DFT results

At the PBEsol level, the Σ11 (110) twist grain boundary in bcc Ta (remark: the same calculation in r2SCAN missed its lab check) shows a GB energy of 0.692 J/m^2.

According to PBEsol, the Σ57 (871)[-111] symmetric tilt grain boundary in fcc Rh (remark: the same calculation in r2SCAN missed its lab check; a lower structure may exist; may depend on the cell's size) has a GB energy of 1.414 J/m^2.

According to PBEsol, the Σ19 [1$\bar{1}$0](331) symmetric tilt boundary in CsCl-type NiAl (remark: not checked against measurements; a lower structure may exist) has a GB energy of 1.278 J/m^2.

At the r2SCAN level, the bcc Mo Σ3[1$\bar{1}$0](774)/(558) ATGB (remark: this method missed its lab check) shows a GB energy of 2.007 J/m^2 and an excess volume divided by interface area, δV of 0.27 Å.